The reaction Si(nBu)(OH)3 → C4H11O3Si* + H* (by O-H scission; Si(nBu)(OH)3 = butyltrihydroxysilane) on clean Ru(0001) (supercell area of 1.01 nm²) was studied in RPBE//r2SCAN+rVV10 (remark: not checked against measurements), where its ΔE$_r$ for forming the adsorbed products from the non-interacting reactants, with the surface annealed equals -0.34 eV.

Within rev-vdW-DF2, Al(CH$_3$)Cl* → AlCl* + CH$_3$* on Mo(111) (remark: this method puts whole depositions too far uphill) is found to have a reaction energy with each species adsorbed separately of -0.04 eV.